HSE06 run on Ca₂MgRhO₆ (No. 148), -3.6% biaxial strain in the (0001) plane, other dimensions held (remark: not the ground state) finished: largest atomic spin magnetic moment = 1.580 Bohr magnetons